Within HSE06 hybrid DFT, Al substituting for Pd in L12 Pd3Sn (Pm-3m) (1 in 24) is found to have a theoretical highest occupied to lowest unoccupied eigenvalue gap of 0.000 eV. Within r²SCAN+rVV10, the (100) surface of TaNb3C2 (Pmn21) (7.7 Å film) is found to have a workfunction of 3.46 eV. The (11-20) facet of MgS₂ (R-3m, rhombohedral) (7.9 Å thin film) was studied in r2SCAN meta-GGA, where its valence band maximum below the vacuum level equals 5.41 eV. The (010) facet of HfPd₆Zn₅ (Cmmm, orthorhombic) (18.1 Å thin film) was studied in HSE06 hybrid DFT, where its workfunction equals 4.21 eV. Within DFT-LDA, P substituting for Si (site 5 of 5) in Sn5Ge2Si5 (P3m1) (1 in 15) is found to have an average DOS within approximately ±0.4 eV of the Fermi level of 0.131 states/eV per atom. Within r2SCAN meta-GGA, a selenium substitutional on arsenic in chalcopyrite zinc tin diarsenide (I-42d, tetragonal) (on 1 of 16 sublattice sites) is found to have an a of 5.892 angstrom, a c of 11.79 angstrom, an average bond length at the dopant site (4 nearest neighbors) of 2.645 angstrom and a relative change in volume per atom of 1.170 %. Within r2SCAN meta-GGA, a neutral vacancy on the titanium sublattice (12-fold site) in Ti₃AlB₄ (Pmmm, orthorhombic) (32 atoms per supercell) is found to have an average displacement of first-nearest-neighbor atoms away from the defect site of -0.013 angstrom and a largest displacement magnitude among host-lattice atoms of 0.052 angstrom. Within r2SCAN meta-GGA, the (001) facet of LaRh₄In₆ (I-42m, tetragonal) (14.9 Å thin film) is found to have an E_surf of 1.18 J m⁻². Within rVV10, an isolated sheet of Na₂UI₆ (R-3, rhombohedral) (layer count 1) is found to have a magnetic moment per atom of 0.22 Bohr magnetons per atom. Within r2SCAN meta-GGA, a molybdenum substitutional on cadmium in stannite-type Cu₂CdSnTe₄ (on 1 of 4 sublattice sites) is found to have an a of 6.255 angstrom, a c of 12.31 angstrom, an average bond length at the dopant site (4 nearest neighbors) of 2.619 angstrom and a relative change in volume per atom of -0.507 %. Within HSE06 hybrid DFT, HgIn₂PbCl₄ (C2/m, monoclinic) is found to have a theoretical maximum gap around the Fermi energy of 1.972 eV and a theoretical highest occupied to lowest unoccupied eigenvalue gap of 1.972 eV. Within DFT (PBEsol), Ca₂Au₂PSb (P3m1, trigonal) is found to have a volume of 22.4 A^3/atom.